DFT results

According to PBE, the (110) surface of WMoN (Imma) (4.5 Å film) has an electron work function of 4.2 eV.